First-principles data

DFT (LDA) gives CaPbF$_{6}$ (calcium hexafluoroplumbate) (R$\bar{3}$, #148) (remark: doubtful: it relaxed to a cell whose proportions differ from the given one's by over 8%) a hole mass (harmonic mean over directions) of 4.062 m_e.